Formula & Case & Method & Remark & Result \\
\hline
the reaction Ru(PF3)5* → Ru(PF3)4* + PF3* on Ru(0001) precovered with 7.5 H per nm² & 1.59 nm² cell & optB88-vdW//rev-vdW-DF2 & the same calculation in rev-vdW-DF2 missed its lab check on clean surfaces' barriers; the barrier may be too high, as the path starts above the reactants' lowest state; no saddle was found on the path & maximum energy along the proposed reaction path, relative to the adsorbed reactant 1.09 eV; apparent activation energy along the proposed path, relative to the reactant in the gas phase 0.27 eV \\
the reaction Al(C2H5)2(dmap)* → Al(C2H5)(dmap)* + C2H5* on Al-terminated NiAl(100) & dmap: 1-dimethylamino-2-propoxide & r2SCAN+rVV10//rev-vdW-DF2 & the same calculation in rev-vdW-DF2 missed its lab check; no saddle was found on the path & maximum energy along the proposed reaction path, relative to the adsorbed reactant 0.00 eV; apparent activation energy along the proposed path, relative to the reactant in the gas phase -2.52 eV \\
bond cleavage in MoO2Br2* forming MoO2Br* + Br* on Si-terminated tetragonal MoSi2(112) after preadsorption of 6.5 Br atoms nm⁻² & slab cell with a surface area of 1.24 nm² & optB88-vdW//rev-vdW-DF2 & the same calculation in rev-vdW-DF2 missed its lab check on clean surfaces' barriers; the surface itself rearranges; it may split as it lands; the layer has a lower arrangement that the search missed; no saddle, and the path may rise further & maximum energy along the proposed reaction path, relative to the adsorbed reactant 0.83 eV \\
dissociation of adsorbed BI3 into adsorbed BI2 and I on Mo(110) & - & r2SCAN+rVV10//rev-vdW-DF2 & the same calculation in rev-vdW-DF2 missed its lab check; no saddle, as the path falls straight to the products; a reactant or product has no intact minimum; further bonds break past the saddle; the top lies below the separated reactants or products & maximum energy along the proposed reaction path, relative to the adsorbed reactant -0.01 eV; apparent activation energy along the proposed path, relative to the reactant in the gas phase -1.71 eV \\
reaction Zr(CH3O)(MeCp)2(CH2)* → Zr(CH3O)(MeCp)2* + CH2* on Al-terminated D023-ZrAl3(110) & - & RPBE//rev-vdW-DF2 & no saddle, and the path may rise further & maximum energy along the proposed reaction path, relative to the adsorbed reactant 1.00 eV \\
the reaction AlH2(Cp)* → AlH(Cp)* + H* on Al/Cu-terminated η2-CuAl(001) (axes b < c < a) & - & r2SCAN+rVV10//rev-vdW-DF2 & the same calculation in rev-vdW-DF2 missed its lab check; no saddle was found on the path; the top lies below the separated reactants or products & maximum energy along the proposed reaction path, relative to the adsorbed reactant 0.40 eV; apparent activation energy along the proposed path, relative to the reactant in the gas phase -1.99 eV \\
the reaction Al(CH3CH(CH2)CH3)3* → Al(CH3CH(CH2)CH3)2* + CH3CH(CH2)CH3* on Al-terminated θ-CuAl2(001) & - & rev-vdW-DF2 & this method missed its lab check; no saddle, as the path falls straight to the products & maximum energy along the proposed reaction path, relative to the adsorbed reactant 0.24 eV \\
the reaction Sc(Me-amd)Cp2* → Sc(cyclo[CCHCHCHCH])(Me-amd)(Cp)* + H* on Al/Sc-terminated Al3Sc(111) precovered with 10.3 Sc per nm² & 2.03 nm² cell, Me-amd: N,N'-dimethylacetamidinate & r2SCAN+rVV10//rev-vdW-DF2 & the same calculation in rev-vdW-DF2 missed its lab check on clean surfaces' barriers; may include the slab's own magnetism; the program warned about an electronic state; an adsorbate's ring lies on the surface, and has nearly left its metal; an adsorbed state may be short-lived; it may split as it lands; the barrier may be far too high, as the path may not begin at the reactant's lowest pose; the surface itself rearranges; the barrier may be far too high, as the top wasn't joined to the reactant; no saddle, as the path falls straight to the products & maximum energy along the proposed reaction path, relative to the adsorbed reactant 0.14 eV \\